DFT results

- (10-10)-oriented Sc₃RhAl₃Si₂ surface (space group P-62m), thickness t = 22.8 Å: r2SCAN+rVV10 γ_surf 1.73 J/m2
- VCo2NiSi5 (space group P3m1): r2SCAN DOS near E_F (about ±0.2 eV) 0.228 states/eV per atom
- (100)-oriented Ag₄ZnIn₂ surface (space group C2/m), thickness t = 5.8 Å: optB88-vdW electron work function 4.32 eV
- Cs2Li3Br5 (space group C2/m), S substituting for Br (4-fold site), 1 in 15: CAM-B3LYP (remark: doubtful) computed max. energy gap near E_F 5.535 eV
- (11-20)-oriented NiAg₂Cu₄ surface (space group R3m), thickness t = 5.3 Å: r2SCAN total magnetic moment per atom 0.09 μ_B/atom
- Al₃N₂As (space group P3m1), neutral v_{N} (site 3 of 4), 36 atoms per supercell: rev-vdW-DF2 DOS near E_F (about ±0.4 eV) 0.202 states/eV per atom
- Mg₂Cd₂STe₃ (space group P1), As_{Te} (next to 3 Cd and 1 Mg), 1/12 substitution: r2SCAN ΔE_sub 1.73 eV
- Tl₂O₂ClBr (space group Pmm2), Se_{Br}, 1/4 substitution: SevenNet-0 (machine-learned potential) (remark: doubtful: it includes the strain energy of another functional's geometry) ΔE_sub 1.38 eV
- BeSnSb₂, (110) surface slab, ca. 11 Å thick, in the ordered crystal's own setting, outermost Sb sites occupied by As: HSE06 CBM depth below vacuum 4.53 eV
- PbTi₂O₅ (space group Pmmn), neutral v_{Ti}, 32 atoms per supercell: r2SCAN computed energy gap between occupied and unoccupied states 0.576 eV
- CrRu₅ (space group P-62m): r2SCAN cell volume per atom 13.2 A^3/atom
- tetragonal indium(III) sulfide: r2SCAN cell parameter a 7.678 Å, c lattice constant 32.64 Å [experiment: a = 10.775 Å (β)]
- cubic calcium metasilicate perovskite, Pd_{Ca}, doped with 25% palladium: MS-B86bl cell spin magnetic moment 2 μB, largest on-site spin moment 1.300 μB
- (010)-oriented Ca₂LaIr surface (space group Pnma), thickness t = 4.8 Å: HSE06 computed band gap 0.00 eV
- Ba2Pb (space group Pnma), (001) surface, 15.9 Å film: SG4 electron work function 2.59 eV
- Co₃NiAs₃S₅ (space group R3), Cu_{Co}, 1/6 substitution: PBEsol DOS near E_F (about ±0.4 eV) 0.479 states/eV per atom
- ZrSn₃Te₇S (space group Pm): LDA (remark: doubtful: it includes the strain energy of another functional's geometry) alloy formation enthalpy from the P2/m parent compounds ZrSn₃S₈ and ZrSn₃Te₈ 8.975 meV per atom
- In5Al2Sb7 (space group P1), neutral Sb-on-In antisite (site 2 of 3), 42-atom cell, from the pure elements: PBEsol+D3(BJ) (remark: doubtful: it includes the strain energy of another functional's geometry) formation energy 1.28 eV
- beta-indium monoselenide (space group P6₃/mmc), Cd_{In}, 1/16 substitution: HSE06+D3(BJ) (remark: doubtful) cell spin magnetic moment 0.500 μB, largest on-site spin moment 0.072 μB
- Ti₅InGa₂ (space group I4/mcm), neutral In_{Ti} (14-fold site), 32-atom cell, μ_i = μ_i(pure element): PBEsol formation energy 0.47 eV
- PdAl₅ (space group I4/mcm), Ga_{Al} (9-fold site), 1/40 substitution: PBEsol ΔE_sub -0.01 eV
- scandium(III) sulfide (Sc₂S₃) (space group Fddd), Br_{S} (site 2 of 2), 1/24 substitution: AM05 computed max. energy gap near E_F 1.019 eV, computed energy gap between occupied and unoccupied states 0.000 eV [experiment: undoped Sc2S3 (Fddd): band gap 2.8 eV]
- Ag2Ga2S3O (space group C2): PBEsol (remark: doubtful) hole eff. mass (directional harmonic avg.) 0.375 m_0
- rhombohedral KO₃I: PBEsol formation energy per atom -1.10 eV per atom [experiment: KO3I (P1): formation enthalpy -119.5 kcal/mol, or -1.036 eV/atom (single crystal, 298 K)]